Compound  Space group  System  Method  Remark  Result
(11-20) rhombohedral InSbTe2 surface  R3m, no. 160  10.7 Å film  PBEsol  -  mean nearest-neighbour (NN) spacing 2.937 Å; distance between the top and bottom atomic planes of the slab 8.702 Å; minimum nearest-neighbour distance 2.868 Å
BaSrCa2Sn2  Pmn21  -  PET-MAD-S 1.6 (machine-learned potential)  -  GH 17.96 GPa; VRH Young's modulus 45.01 GPa; highest zone-center phonon frequency of the computed cell 180.2 cm^-1; excess enthalpy over a mechanical mixture of Pnma BaCaSn and Pnma SrCaSn 3.776 meV atom⁻¹; νH 0.253; longitudinal wave speed cL in a polycrystal 3.636 km/s
(11-20) rhombohedral SrAgCu2 surface  R3m, no. 160  8.6 Å film  r2SCAN  -  density of states within about 0.2 eV of the Fermi energy 0.407 states/eV per atom
orthorhombic Zr5Al2Sn  Fmmm, no. 69  neutral tin on the zirconium site (Sn_Zr) (14-fold site), 32-atom cell, from the pure elements  r2SCAN  -  defect formation enthalpy ΔHf 0.15 eV
trigonal CaAlSiH  P3m1, no. 156  -  r²SCAN+rVV10  -  cell volume per atom 17.3 Å³/atom
(101) tetragonal Cs2SeF4Cl2 surface  I4/m, no. 87  11.6 Å film  LDA  -  valence band maximum below the vacuum level 6.37 eV
LaRuNiGa2  P4/nmm  neutral Ru-on-Ga antisite (5-fold site), 30-atom cell, from the pure elements  r²SCAN+SOC  -  defect formation enthalpy ΔHf 1.68 eV
monoclinic AuSb2S2  P21/m, no. 11  2D slab, 1 layer  r²SCAN+rVV10  -  electron work function 5.50 eV
Ca2AlNbO6  P21/c  neutral Nb vacancy, 40-atom cell  PBEsol  -  calculated largest energy gap near the Fermi level 2.997 eV; calculated highest occupied to lowest unoccupied eigenvalue gap 0.000 eV
rhombohedral BiAlF6  R-3, no. 148  neutral vacant bismuth site (Va_Bi), 32-atom cell  r2SCAN  -  net spin magnetization integrated over the cell 3 Bohr magnetons; maximum spin magnetic moment on a single atom 0.152 Bohr magnetons
Mg2CdZnSe4  Cm  (010) surface, 10.4 Å film  mBEEF  -  EA 3.67 eV
rhombohedral ordered In0.5Ga1.5NSb  R3m, no. 160  -  PBEsol  -  formation energy per atom 0.18 eV atom⁻¹
BaPtGaPbGe  Aem2  -  HSE12s  -  calculated band gap Eg 0.00 eV
NiHfAs2  P4/nmm  (100) surface, 7.6 Å film  LDA  -  electron work function 4.71 eV
CsRbF4  Cmmm  -  HSE06  -  calculated band gap Eg 0.00 eV
(100) tetragonal Ni3GeSe4 surface  I-42m, no. 121  10.7 Å film  HSE06  doubtful: it includes the strain energy of another functional's geometry  specific surface energy 0.45 J m⁻²
CaCo2P2  -  slab cut parallel to the (100) plane, about 8 Å thick (on the ordered crystal's own axes)  PBEsol  -  cell length a 3.844 Å; unit cell dimension b 9.122 Å; mean nearest-neighbour (NN) spacing 2.318 Å; height difference Δz between the highest and lowest atoms 6.128 Å
(11-20) trigonal InB3N4 surface  P3m1, no. 156  5.5 Å film  PBEsol  doubtful: the cells may differ in a second way, such as a distortion that only some of them made, so their differences needn't come from the stated change  specific surface energy -1.47 J m⁻²
LaAgOSe  P4/nmm  (100) surface, 8.2 Å film  r²SCAN+D4  -  calculated band gap Eg 1.35 eV
orthorhombic ZrMoGe  Pnma, no. 62  -  r²SCAN-L  -  density of states within about 0.4 eV of the Fermi energy 0.479 states/eV per atom
orthorhombic ordered W3Se0.5S1.5  Amm2, no. 38  -  HISS  -  calculated band gap Eg 0.00 eV
hexagonal Ru7B3  P63mc, no. 186  phosphorus dopant on a boron site (P_B), 1 in 12  HSE06  -  density of states within about 0.4 eV of the Fermi energy 0.636 states/eV per atom
(100) tetragonal AgZn2AlSe4 surface  I-42m, no. 121  5.8 Å film  PBEsol  -  specific surface energy 0.62 J m⁻²
(001) monoclinic CeRuSn surface  C2/m, no. 12  9.6 Å film  r2SCAN  doubtful: the average over energy may be far from the value at the Fermi level itself, and can even change the other way  density of states within about 0.2 eV of the Fermi energy 0.772 states/eV per atom